DFT results

formula	space group	functional	magnetic moment [μB/atom]
Mn3PdB4	Pmmn	r2SCAN	0.87
NbOTe	Pmmn	r2SCAN+rVV10	0.00